Simulation summary

r²SCAN predicts that rhombohedral LiGdSeS in R3m has a mean electron mass of 0.58 electron masses.
r²SCAN+U+rVV10 predicts that monoclinic rubidium lead chromium chloride (Rb3PbCr2Cl9) in C2 has a mean electron mass of 1.20 electron masses.
r²SCAN predicts that orthorhombic barium neodymium oxide (BaNd2O4) in Pnma has a mean electron mass of 0.73 electron masses.
r²SCAN gives Rb2TeO4 in C2/m a mean electron mass of 0.62 electron masses.
r²SCAN+rVV10 gives monoclinic C16H14MnN8 in P21/c a mean electron mass of 6.40 electron masses.
r²SCAN+rVV10 gives rhombohedral potassium zirconium iodide (K2ZrI6) in R-3 a mean electron mass of 2.00 electron masses.
r²SCAN+U predicts that triclinic CaCrP2O7 in P-1 has a mean electron mass of 4.60 electron masses.
r²SCAN+rVV10 predicts that hexagonal rubidium manganese sulfide (Rb6MnS4) in P63mc has a mean electron mass of 0.50 electron masses.
r²SCAN gives LaNiSb in F-43m a mean electron mass of 0.69 electron masses.
r²SCAN predicts that rhombohedral lead mercury neptunium oxide (Pb2HgNpO6) in R3 has a mean electron mass of 1.40 electron masses.
r²SCAN+rVV10 gives monoclinic barium magnesium tin telluride (BaMgSnTe3) in P21/m a mean electron mass of 0.57 electron masses.
r²SCAN predicts that NaV2AsO8 in C2/m has a mean electron mass of 2.80 electron masses.
r²SCAN+rVV10 gives cubic CsRbKBi intermetallic in F-43m a mean electron mass of 0.14 electron masses.
r²SCAN predicts that tetragonal CsBH4 in P42/nmc has a mean electron mass of 0.66 electron masses.
r²SCAN predicts that PtVO4 in I41md has a mean electron mass of 3.10 electron masses.
r²SCAN+rVV10 gives monoclinic BaGeSe2 in C2/c a mean electron mass of 0.51 electron masses.
r²SCAN predicts that trigonal magnesium technetium fluoride (MgTcF6) in P-31c has a mean electron mass of 31.00 electron masses.
As measured, Kr (solid, Fm-3m) has an electron mass of 0.5 m_e (from Wannier series of methyl iodide impurity, impurity absorption spectra). r²SCAN+rVV10 gives hcp Kr in P63/mmc a mean electron mass of 0.45 electron masses.
r²SCAN+rVV10 gives tetragonal CsNa2PS4 in I-42m a mean electron mass of 0.76 electron masses.
r²SCAN+U gives monoclinic NiMnP2O7 in C2 a mean electron mass of 12.00 electron masses.
r²SCAN+rVV10 gives triclinic PtH14C10O4 in P-1 a mean electron mass of 3.60 electron masses.
r²SCAN gives triclinic niobium molybdenum oxide (Nb12MoO33) in P1 a mean electron mass of 0.94 electron masses.
r²SCAN+U predicts that trigonal protactinium tantalum vanadium oxide (PaTaVO6) in P-31c has a mean electron mass of 29.00 electron masses.
r²SCAN predicts that tetragonal promethium samarium nitride (PmSm4N5) in I4 has a mean electron mass of 0.14 electron masses.
r²SCAN+U+rVV10 gives cubic Na6VBr6Cl2 in Fm-3m a mean electron mass of 2.40 electron masses.
r²SCAN predicts that Tl2AlPu3O12 in C2/m has a mean electron mass of 5.40 electron masses.
r²SCAN+U predicts that rhombohedral Na3Ni3IO8 in R-3m has a mean electron mass of 0.65 electron masses.
r²SCAN+rVV10 gives ZnIn2Po4 in I-4 a mean electron mass of 0.04 electron masses.
r²SCAN+rVV10 predicts that rhombohedral mercury zirconium selenide (HgZrSe2) in R-3m has a mean electron mass of 0.31 electron masses.
r²SCAN+rVV10 predicts that rhombohedral rubidium neptunium zirconium selenide (Rb3Np3ZrSe8) in R-3m has a mean electron mass of 0.55 electron masses.
r²SCAN+rVV10 predicts that orthorhombic potassium silver niobium selenide (KAg2NbSe4) in Ama2 has a mean electron mass of 1.60 electron masses.
r²SCAN+U+rVV10 predicts that HgMnCl6 in R-3m has a mean electron mass of 5.50 electron masses.